Computed values

Task: estimate the HSE06 result for Na2ZnBr4 (Cmmm).
Answer: computed electronic band gap 4.48 eV

Task: estimate the r²SCAN result for Y4Al3GaO12 (P-1).
Answer: formation energy per atom -3.53 eV per atom

Q: What does r²SCAN give for orthorhombic niobium pentoxide (No. 55) (remark: doubtful)?
A: The average nearest-neighbor distance ⟨dNN⟩ is 1.848 Å, the lattice parameter a is 5.564 Å and the b is 12.18 Å.

Task: estimate the PBEsol result for orthorhombic GaAl4As4Sb (No. 44).
Answer: mean atomic volume 24.0 Å3/atom

Task: estimate the MACE-MPA-0 (machine-learned potential) result for tetragonal Hf5N4 (No. 87).
Answer: mean atomic volume 12.9 Å3/atom

Q: What does MACE-MPA-0 (machine-learned potential) give for CaZnCdTeO6 (R3)?
A: The mean atomic volume is 12.9 Å3/atom.

Task: estimate the SOGGA result for Zr2VSb (P4/mmm).
Answer: near-Fermi-level density of states (DOS, window half-width ≈ 0.2 eV) 0.743 states/eV per atom and mean Fermi velocity ⟨vF⟩ 3.156 10⁵ m/s

Task: estimate the PBEsol result for NbSn2 (Fddd) (at 1 GPa).
Answer: near-Fermi-level density of states (DOS, window half-width ≈ 0.4 eV) 0.523 states/eV per atom

Task: estimate the r2SCAN+D3(BJ) result for cubic xenon (No. 225).
Answer: E_onset (α = 10 μm⁻¹) 7.685 eV, reflectivity R(λ = 589 nm) 4.691 %, n at 589 nm 1.553, imaginary refractive index (589 nm) 0.000, n at 193 nm 1.803 and imaginary refractive index (193 nm) 0.000
As measured, Xe (solid, Fm-3m) has a refractive index of 1.443 (at 546.1 nm, solid at the triple point).

Task: estimate the r²SCAN result for Cs3MoO8 (I-42m).
Answer: density ρ 4.533 g/cm^3, average nearest-neighbor distance ⟨dNN⟩ 1.896 Å, lattice parameter a 7.422 Å, lattice constant c 8.281 Å and Mo-site bond length averaged over the 8 nearest neighbours 2.026 Å

Task: estimate the r²SCAN result for rhombohedral Ti6NO (No. 148).
Answer: formation energy per atom -1.31 eV per atom

Task: estimate the PBEsol+DMFT result for CoPt6Fe5 (Cmmm).
Answer: computed electronic band gap 0.00 eV

Task: estimate the LDA result for orthorhombic WTaSe4 (No. 35) (remark: doubtful: it includes the strain energy of another functional's geometry).
Answer: formation energy per atom -0.70 eV per atom

Q: What does r2SCAN+rVV10 give for MgCdScN (R3m) (remark: doubtful: it includes the strain energy of another functional's geometry)?
A: The formation energy per atom is -0.27 eV per atom.

Q: What does LDA give for tetragonal Na2TlNbO4 (No. 121)?
A: The computed minimum direct band gap is 3.499 eV.

Q: What does r²SCAN give for monoclinic Rh3CoCu6Al2 (No. 8)?
A: The average distance from the Rh site to its first coordination shell is 2.696 Å.

Q: What does LDA give for trigonal Li2TiCl6 (No. 162) (remark: doubtful: it includes the strain energy of another functional's geometry)?
A: The formation energy per atom is -1.89 eV per atom.

Task: estimate the r²SCAN result for orthorhombic ZrTi5AlAs2 (No. 38).
Answer: density ρ 5.459 g/cm^3, average nearest-neighbor distance ⟨dNN⟩ 2.625 Å, lattice parameter a 3.663 Å, b 12.01 Å, lattice constant c 7.014 Å and average distance from the Ti site to its first coordination shell 2.922 Å

Q: What does SOGGA give for tetragonal Cr7Pb (No. 139) (on the lattice of Cr7Ga) (remark: doubtful)?
A: The total magnetic moment per atom is 0.13 μB per atom.

Q: What does HSE06 give for rhombohedral Ni2Cu4Al (No. 160) (-2.4% biaxial strain in the (0001) plane)?
A: The total magnetic moment per atom is 0.17 μB per atom.

Task: estimate the r²SCAN result for orthorhombic V3GaC (No. 63) (at 6 GPa).
Answer: n at 589 nm 3.378 and n at 193 nm 1.976

Task: estimate the r²SCAN result for orthorhombic NiSi2P3 (No. 44) (+1.5% uniaxial strain along [001]).
Answer: mean atomic volume 17.2 Å3/atom

Q: What does PBEsol+SOC give for La (Im-3m)?
A: The computed electronic band gap is 0.00 eV.
Experimentally, La (Im-3m) has a band gap of 0 eV (γ, metallic, no gap).

Q: What does PBE0 give for trigonal CsAgGeF6 (No. 149)?
A: The mean atomic volume is 20.5 Å3/atom.